Simulation summary

| compound | space group | case | functional | remark | result |
|---|---|---|---|---|---|
| extra Mo atom in organosilicate glass (SiCOH) with CH2 as a quarter of its bridges | - | in the 0 charge state, mean over the most stable site of each cell | DD-PBE0 on r2SCAN geometries | not checked against measurements; the glass is a bond-switching model; this method may prefer other sites | solution energy relative to an isolated Mo atom -0.23 eV |
| tetragonal AlTi | P4/mmm | F in an interstitial position, lowest-energy site, F coordinated by 1 Al and 4 Ti, F from HF with H2 as by-product | r²SCAN | not checked against measurements; run without spin, though r2SCAN would give the crystal moments | heat of solution without zero-point correction 0.76 eV; ZPE-corrected solution energy 0.71 eV |
| amorphous SiO2 of low density | - | one He atom, at one cell's lowest site, centred 3.08 Å from the nearest atom of the undisturbed glass, closest contact He to O 3.09 Å | r2SCAN+rVV10 | not checked against measurements; the glass is a bond-switching model | solution energy E_sol (gas-phase reference, negative = bound) -0.03 eV; zero-point correction to the dissolution energy 0.01 eV |
| tetragonal Al2Cu | I4/mcm | C bound to the Cu vacancy, C uptake from CH4 with H2 evolution, at a site bordered by 5 Al, counting the cost of creating the vacancy by moving one Cu to its elemental phase | PBEsol on rescaled r2SCAN geometries | not checked against measurements | heat of solution without zero-point correction 3.44 eV; dissolution energy with r2SCAN zero-point correction 2.89 eV |
| IrO2 | P42/mnm | Cu on O's site, rich limits set by the pure elements or spontaneous vacancies, ignoring other compounds | PBEsol on r2SCAN geometries | not checked against measurements; a structure wasn't relaxed in its final electronic state | defect formation energy of dissolved Cu, Ir-rich chemical potentials, bulk Cu reference 3.63 eV; defect formation energy of dissolved Cu, O-rich chemical potentials, bulk Cu reference 4.96 eV |
| an extra Ru atom in phosphosilicate glass with one P to eight Si | - | charge +1, Fermi level at mid-gap, mean over cells' lowest sites | PBEsol on r2SCAN geometries | not checked against measurements; the glass is a bond-switching model | solution energy relative to bulk Ru 5.62 eV; solution energy relative to an isolated Ru atom -2.15 eV |
| single Zn impurity atom in glassy SiOₓ with x = 1.5 | - | defect charge +1, EF at mid-gap, mean over cells (lowest-energy site in each) | HSE06 on r2SCAN geometries | not checked against measurements; the glass is a bond-switching model | solution energy relative to an isolated Zn atom 1.65 eV |
| an extra Zn atom in amorphous SiO2 | - | charge 0, mean over cells' lowest sites | r²SCAN | not checked against measurements; a learned potential made the glass | solution energy relative to bulk Zn 1.38 eV; solution energy relative to an isolated Zn atom -0.09 eV |
| cubic AlNi | Pm-3m | O bound to the Al vacancy, O with 4 Al and 1 Ni neighbors, one Ni leaving its site to form the antisite Ni_Al, incl. vacancy formation, μ_O from O2(g), μ_Al from pure Al | r²SCAN | not checked against measurements | heat of solution without zero-point correction 0.21 eV; ZPE-corrected solution energy 0.23 eV |
| orthorhombic TiSi | Pnma | B in an interstitial position, lowest-energy site, B coordinated by 2 Si and 4 Ti, B from B2H6 with H2 as by-product | r²SCAN | not checked against measurements | heat of solution without zero-point correction 1.54 eV; ZPE-corrected solution energy 1.22 eV |
| HfAl2O5 (amorphous) | - | one H2O molecule, most favorable site in one cell, center to nearest glass atom 1.98 Å before insertion, shortest contact after insertion 1.50 Å for H–O | r2SCAN+rVV10 | not checked against measurements; a learned potential made the glass; for the intact gas, which may also react with the glass | solution energy E_sol (gas-phase reference, negative = bound) -1.06 eV; zero-point correction to the dissolution energy 0.12 eV |
| orthorhombic MoN | Pnma | Al at the Mo position | r²SCAN | not checked against measurements; the perfect host can distort, which makes this less sure | solution energy of Al relative to bulk Al and bulk Mo -0.37 eV |
| amorphous SiOCN with 11% H (modelled as Si40O40N18C10H14) | - | one CH4 molecule, at one cell's lowest site, centred 2.79 Å from the nearest atom of the undisturbed glass, closest contact H to H 2.25 Å | r2SCAN+rVV10 | not checked against measurements; the glass is a bond-switching model | solution energy E_sol (gas-phase reference, negative = bound) -0.38 eV; zero-point correction to the dissolution energy 0.04 eV |
| interstitial Rh atom in organosilicate glass (SiCOH) with a single methyl group per Si | - | defect charge -1, EF at mid-gap, mean over cells (lowest-energy site in each) | HSE06 on r2SCAN geometries | not checked against measurements; the glass is a bond-switching model | solution energy relative to an isolated Rh atom 0.08 eV |
| cobalt interstitial in amorphous Si2N2O | - | defect charge +2, EF at mid-gap, mean over cells (lowest-energy site in each) | HSE06 on r2SCAN geometries | not checked against measurements; a learned potential made the glass; the guest binds to a flaw of the glass in some cells; the glass settled further in some cells | solution energy relative to an isolated Co atom -1.01 eV |
| amorphous Si40C44H60 (SiC:H, [H] = 42 at.%) | - | one H2O molecule, site of lowest insertion energy in one supercell, nearest atom of the unperturbed glass 2.12 Å from its center, tightest contact H–H 1.82 Å | r2SCAN+rVV10 | not checked against measurements; the glass is a bond-switching model | solution energy E_sol (gas-phase reference, negative = bound) -0.29 eV; zero-point correction to the dissolution energy 0.08 eV |